Calculated properties

[r²SCAN on HSE06 geometries] diamond cubic Si (Fd-3m), arsenic on a lattice site next to platinum on a lattice site, charge 0, spin 1/2, about Cs symmetry, nucleus: Si with 4 Si at 2.35 to 2.39 Å, 3.79 Å from the atom with the most spin, mean of 2 alike (remark: the isotropic part lacks core polarization): Si-29 contact hyperfine constant = -25.8 MHz, anisotropic part b of the silicon-29 hyperfine interaction (where A∥ = a + 2b) = -2.91 MHz
[HSE06 hybrid DFT] β-Si3N4 (P63/m), interstitial Pt, charge -1, spin 1/2, about C3h symmetry, nucleus: Si with 4 N at 1.73 to 1.74 Å, 6.06 Å from the atom with the most spin, mean of 6 alike (remark: this charge is never the stable one; the isotropic part lacks core polarization): Si-29 contact hyperfine constant = -1.36 MHz, anisotropic part b of the silicon-29 hyperfine interaction (where A∥ = a + 2b) = -0.05 MHz
[PBEsol on HSE06 geometries] 4H-SiC (P63mc), carbon–silicon divacancy, 4H polytype, charge -3, spin 1/2, on the hexagonal site of C and the quasi-cubic site of Si, about Cs symmetry, nucleus: Si with 4 C at 1.87 to 1.89 Å, 3.03 Å from the atom with the most spin (remark: the isotropic part lacks core polarization): Si-29 contact hyperfine constant = -21.1 MHz, anisotropic part b of the silicon-29 hyperfine interaction (where A∥ = a + 2b) = -1.54 MHz
[HSE06 hybrid DFT] alpha-quartz SiO2 (P3221), carbon substitutional on silicon next to an oxygen vacancy defect, charge -1, spin 1/2, about C1 symmetry, nucleus: Si with 3 O at 1.61 to 1.65 Å and 1 C at 1.87 Å, 1.87 Å from the atom with the most spin (remark: the isotropic part lacks core polarization): Si-29 contact hyperfine constant = 67.0 MHz, anisotropic part b of the silicon-29 hyperfine interaction (where A∥ = a + 2b) = -5.60 MHz